r2SCAN on HSE06 geometries gives copper substituting for silicon in alpha-quartz silicon dioxide (charge +1, spin 2, about C2 symmetry, nucleus: O with 2 Si at 1.59 to 1.63 Å, 4.29 Å from the atom with the most spin, mean of 2 alike) (remark: a lower, rearranged state exists) a quadrupolar coupling constant χ of oxygen-17 of -4.87 MHz and an atomic spin population (Voronoi partitioning) of 0.059 electrons.
HSE06 on r2SCAN geometries predicts that an In atom (bonded to 6 O; 3.92 Å from the defect) at an O vacancy (charge +2; the missing O was bonded to 1 In and 3 Zn; nearest metals Zn at 2.0 Å, In at 2.2 Å, Zn at 2.4 Å, Zn at 2.7 Å and Zn at 3.3 Å) in amorphous InGaZnO4 (remark: such values missed their lab check, which had only other elements; a learned potential made the glass; includes a lasting rearrangement of the glass) has a ¹¹⁵In quadrupole coupling C_Q (eQV_zz/h) of -130 MHz.